First-principles data

crystal & space group & method & electrons per atom (filled shells, La 5d) & band centre from the Fermi level (filled shells, La 5d) [eV] & electrons per atom (filled shells, La 4f) & band centre from the Fermi level (filled shells, La 4f) [eV] & electrons per atom (filled shells, Ga 4s) & band centre from the Fermi level (filled shells, Ga 4s) [eV] \\
\hline
La3Ga5TaO14 & P321 & DFT (r2SCAN) & 1.1 & -7.05 & 0.2 & -6.15 & 0.5 & -9.75 \\